DFT results

HSE predicts that C on O's site next to Y on Hf's site in HfZrO4 (space group Pc) (polar orthorhombic phase, Hf and Zr in alternate (001) planes, charge 0, spin 1/2, on the O site with 2 Hf and 2 Zr at a mean 2.19 Å, about C1 symmetry, nucleus: Zr with 7 O at 1.99 to 2.28 Å, 4.54 Å from the atom with the most spin) (remark: this charge is never the stable one; the isotropic part lacks core polarization) has a ⁹¹Zr dipolar hyperfine term T (A∥ = a_iso + 2T) of -0.95 MHz.

DD-PBE0 on HSE06 geometries predicts that a Ga-on-Zr substitution in baddeleyite (zirconium(IV) oxide) (charge 0, spin 1/2, about C1 symmetry, nucleus: Zr with 7 O at 2.03 to 2.28 Å, 2.28 Å from the atom with the most spin) (remark: a lower, rearranged state exists; the isotropic part lacks core polarization) has a ⁹¹Zr dipolar hyperfine term T (A∥ = a_iso + 2T) of 0.58 MHz.